Simulation summary

* H–Si bond scission of SiH* to H* + Si* over Ru(0001): harmonic transition-state theory on rev-vdW-DF2 (remark: this method missed its lab check on barriers) log10(k_1/s⁻¹), forward step, T = 200 °C 12.5, log10(k_1/s⁻¹), forward step, T = 300 °C 12.6, log10(k_1/s⁻¹), forward step, T = 400 °C 12.7, base-10 logarithm of the per-site reverse rate constant in s⁻¹ at 300 °C and unit coverages 10.5
* CCCCC* formation from the C5* ring on Mo(321), ring-C5: a ring of bare carbon atoms: harmonic transition-state theory on r2SCAN+rVV10//rev-vdW-DF2 (remark: the same calculation in rev-vdW-DF2 missed its lab check on barriers) log10(k_1/s⁻¹), forward step, T = 200 °C 9.7, log10(k_1/s⁻¹), forward step, T = 300 °C 10.3, log10(k_1/s⁻¹), forward step, T = 400 °C 10.8, lg(k_rev/s⁻¹) at 300 °C -8.1